Calculated properties

formula	symmetry	case	method	remark	result	measured
HfSiO4	P-421m, No. 113	at 2.5 GPa	r²SCAN	-	directional harmonic mean hole mass ⟨1/mh*⟩⁻¹ 2.122 m_e	-
In3GaP4	Cm	-1% biaxial strain in the (100) plane	GGA-PBE	-	directional harmonic mean hole mass ⟨1/mh*⟩⁻¹ 0.151 m_e; total energy per atom referenced to zero strain 2.272 meV/atom; average of the two in-plane principal stresses (tension taken as positive) -1.435 GPa	-
type-VIII clathrate Si	-	at 2 GPa	GGA-PBE	-	directional harmonic mean hole mass ⟨1/mh*⟩⁻¹ 0.410 m_e	Si (phase not stated) at ambient pressure: hole mass 0.16 m_e (smallest effective mass)
LaPb2TaO6	C2/m, No. 12	-2.4% biaxial strain in the (001) plane	GGA-PBE	doubtful	directional harmonic mean hole mass ⟨1/mh*⟩⁻¹ 0.897 m_e	-
ScAlO3	R-3c, No. 167	at 20 GPa	r²SCAN	-	directional harmonic mean hole mass ⟨1/mh*⟩⁻¹ 0.929 m_e	-
La2GeSiO7	Cm	-	r²SCAN	doubtful	directional harmonic mean hole mass ⟨1/mh*⟩⁻¹ 1.651 m_e	-
Mg2GeO4	P-3m1, No. 164	+1% biaxial strain in the (0001) plane, other dimensions held	GGA-PBE	doubtful	directional harmonic mean hole mass ⟨1/mh*⟩⁻¹ 4.269 m_e	-
rocksalt RbF	-	-3% biaxial strain in the (110) plane, other dimensions held	GGA-PBE	doubtful	directional harmonic mean hole mass ⟨1/mh*⟩⁻¹ 2.663 m_e	-
Zn4HfSnO8	P2/m, No. 10	on the lattice of Cd4HfSnO8	SCAN	doubtful	directional harmonic mean hole mass ⟨1/mh*⟩⁻¹ 1.191 m_e	-
Sc2InGaO6	R3	-2.25% biaxial strain in the (0001) plane	GGA-PBE	doubtful	directional harmonic mean hole mass ⟨1/mh*⟩⁻¹ 1.984 m_e	-
InGa2AlO6	R3	-3% uniaxial strain along [0001]	GGA-PBEsol	doubtful	directional harmonic mean hole mass ⟨1/mh*⟩⁻¹ 1.724 m_e	-
LaYBr3Cl3	P-6	+0.75% biaxial strain in the (0001) plane	DFT-LDA	doubtful	directional harmonic mean hole mass ⟨1/mh*⟩⁻¹ 0.998 m_e	-
GaAlN2	Cm, No. 8	-	GGA-PBE	-	directional harmonic mean hole mass ⟨1/mh*⟩⁻¹ 0.583 m_e	-
HfZrGe2O8	Cm, No. 8	on the lattice of HfZrTi2O8	GGA-PBE	doubtful	directional harmonic mean hole mass ⟨1/mh*⟩⁻¹ 4.342 m_e	-
BaSrCa2Sn2	Pmn21	+1.8% shear strain between [001] and [100]	DFT-LDA	doubtful: the gap is so narrow that the bands may be inverted	directional harmonic mean hole mass ⟨1/mh*⟩⁻¹ 0.359 m_e	-
Cs2LiLaCl6	P4/mmm, No. 123	-	GGA-PBE	doubtful	directional harmonic mean hole mass ⟨1/mh*⟩⁻¹ 4.142 m_e	-
AlSb	-	-1.5% biaxial strain in the (110) plane	GGA-PBE	-	directional harmonic mean hole mass ⟨1/mh*⟩⁻¹ 0.173 m_e; total energy per atom referenced to zero strain 4.372 meV/atom; average of the two in-plane principal stresses (tension taken as positive) -1.597 GPa	unstrained AlSb (zincblende, F-43m): hole mass 0.4 m_e (300 K)
SrSeO4	F-43m, No. 216	-	GGA-PBE	doubtful	directional harmonic mean hole mass ⟨1/mh*⟩⁻¹ 1.984 m_e	-
GaAl2PAs2	P3m1, No. 156	-1.5% uniaxial strain along [0001]	DFT-LDA	-	directional harmonic mean hole mass ⟨1/mh*⟩⁻¹ 0.174 m_e	-
ScNbO4	Cmmm	+4.5% shear strain between [001] and [100]	GGA-PBEsol	-	directional harmonic mean hole mass ⟨1/mh*⟩⁻¹ 2.172 m_e; total energy per atom referenced to zero strain 8.984 meV/atom; σ_shear 5.346 GPa	-
GaAl2N3	P3m1, No. 156	+1.5% biaxial strain in the (10-10) plane	GGA-PBEsol	doubtful	directional harmonic mean hole mass ⟨1/mh*⟩⁻¹ 0.551 m_e	-
HfTiO4	P-4m2, No. 115	-	r²SCAN	doubtful	directional harmonic mean hole mass ⟨1/mh*⟩⁻¹ 1.602 m_e	-
CsRbCl2	P4/mmm, No. 123	-	r²SCAN	doubtful	directional harmonic mean hole mass ⟨1/mh*⟩⁻¹ 1.714 m_e	-
Sr2ZrPbO6	Fm-3m, No. 225	-	GGA-PBEsol	doubtful	directional harmonic mean hole mass ⟨1/mh*⟩⁻¹ 1.180 m_e	-